Simulation summary

| formula | case | theory | remark | work function φ [eV] |
|---|---|---|---|---|
| SnSeTe | sheet | PBEsol | doubtful | 4.94 |